Crystal; Space group; System; Theory; Remark; Energy of formation [eV]; expt.
delta-Al3Ni2; -; neutral Ni(Al) (6-fold site), Ni-rich environment, 30 atoms per supercell; MACE-MPA-0 (machine-learned potential); -; 0.37; -
TiWN; P3m1; neutral V(W), 27-atom supercell, referenced to the pure elements; r²SCAN; doubtful: it includes the strain energy of another functional's geometry; 1.67; -
GeSi2N4; Pm; neutral Ge vacancy (site 2 of 2), 42-atom cell, from the pure elements; PBEsol; -; 9.40; -
ordered Ga0.8Al0.2As; R3m; neutral V(Ga) (site 4 of 4), 40-atom supercell, referenced to the pure elements; PBEsol; doubtful; 3.18; -
zinc chromite (ZnCr2O4); I4_1/amd; neutral V(Cr), 28-atom supercell, referenced to the pure elements; PBE; -; 4.19; -
Y2Ti2GeSi; P4mm; neutral Ti(Y) (next to 1 Ge, 4 Si and 4 Ti), 24-atom supercell, referenced to the pure elements; PBE; doubtful: it includes the strain energy of another functional's geometry; 0.26; -
ordered SnS0.5Se1.5; P3m1; neutral S(Se) (site 1 of 3), 24-atom supercell, referenced to the pure elements; LDA; doubtful: it includes the strain energy of another functional's geometry; -0.25; -
ordered In0.5Ga0.5N; Cm; neutral Ga(i), 36-atom supercell, referenced to the pure elements; r²SCAN; -; 6.02; -
silver bismuth disulfide (AgBiS2); R-3m; neutral V(Bi), 28-atom supercell, referenced to the pure elements; r²SCAN+rVV10; doubtful: it includes the strain energy of another functional's geometry; 2.15; -
ordered Mg0.5Cd0.5S; P3m1; neutral V(Mg), 36-atom supercell, referenced to the pure elements; PBEsol; doubtful: it includes the strain energy of another functional's geometry; 6.03; -
baddeleyite-type hafnium dioxide; -; neutral V(O) (3-fold site), Hf-rich environment, 24 atoms per supercell; AM05; doubtful: it includes the strain energy of another functional's geometry; 1.26; -
CdZn2In2O6; R3m; neutral Zn(In) (5-fold site), 44-atom supercell, referenced to the pure elements; optB88-vdW; doubtful: it includes the strain energy of another functional's geometry; 1.09; -
Al6P5As; P-4m2; neutral P-on-As antisite, 48-atom cell, from the pure elements; PBEsol; -; -0.32; -
CuAl7; Pmmm; neutral V(Cu), Al-rich environment, 32 atoms per supercell; PET-MAD-S 1.6 (machine-learned potential); -; 0.72; -
Ba3HfNb2O9; P4/mmm; neutral V(O) (site 4 of 4), 30-atom supercell, referenced to the pure elements; PBEsol; -; 6.75; -
TaNb2BiO10; Amm2; neutral V(O) (site 2 of 6), 28-atom supercell, referenced to the pure elements; SevenNet-0 (machine-learned potential); -; -1.11; -
BN; Fmm2; neutral B vacancy, 24-atom cell, B-rich; rev-vdW-DF2; -; 9.99; -
ordered Ta0.75Nb0.25C; I4/mmm; neutral V(Nb), 32-atom supercell, referenced to the pure elements; PBE; doubtful: it includes the strain energy of another functional's geometry; 4.20; -
CaInAl2As; P3m1; neutral As(Ca), 30-atom supercell, referenced to the pure elements; PBE; -; 2.57; -
MgCdZn2Te4; P-4m2; neutral Mg vacancy, 32-atom cell, from the pure elements; PET-OMat-S (machine-learned potential); -; 3.17; -
Mg2ZnO3; Cc; neutral V(Zn), 36-atom supercell, referenced to the pure elements; MACE-MPA-0 (machine-learned potential); -; 4.50; -
c-elemental silicon; -; neutral V(Si), 32-atom supercell, referenced to the pure elements; SCC-DFTB (tight binding); doubtful; 4.49; Si (Fd-3m): vacancy formation energy 3.6 eV (error 0.5 eV)
InGa2N3; P63mc; neutral Ga vacancy (site 1 of 2), 36-atom cell, from the pure elements; PBEsol; doubtful: it includes the strain energy of another functional's geometry; 6.90; -
SnPt3S2Se6; P3m1; neutral V(Pt) (site 1 of 3), 36-atom supercell, referenced to the pure elements; PET-OMat-S (machine-learned potential); doubtful: it includes the strain energy of another functional's geometry; 3.71; -
Cu2InGaO4; P-3m1; neutral O vacancy (next to 1 Cu and 3 Ga), 32-atom cell, from the pure elements; PBEsol; -; 4.33; -
HfTaNbC3; P3m1; neutral C vacancy (next to 3 Hf and 3 Ta), 24-atom cell, from the pure elements; PBEsol; -; 1.18; -
In8P3As5; Pm; neutral As vacancy (site 2 of 5), 32-atom cell, from the pure elements; r²SCAN; -; 2.77; -
LaCr2BO6; R32; neutral Cr-on-La antisite, 40-atom cell, from the pure elements; MS2; doubtful: it includes the strain energy of another functional's geometry; 2.98; -
ordered Hf0.5Zr0.5Se2; P-3m1; neutral H(i), 24-atom supercell, referenced to the pure elements; optB86b-vdW; doubtful: it includes the strain energy of another functional's geometry; 0.96; -
Ga5P3AsSb; Cm; neutral V(Ga) (site 5 of 5), 30-atom supercell, referenced to the pure elements; LDA; doubtful: it includes the strain energy of another functional's geometry; 2.01; -
ordered InP0.2As0.8; Cm; neutral V(As) (site 1 of 4), 30-atom supercell, referenced to the pure elements; SevenNet-0 (machine-learned potential); -; 1.50; -
ferroelectric lithium metatantalate; -; neutral H(i), 40-atom supercell, referenced to the pure elements; PBE; doubtful: it includes the strain energy of another functional's geometry; 1.52; -